KRbSn2O3 (space group R-3m) was studied in PBE+D3(BJ), where its CBM effective mass equals 0.29 m₀.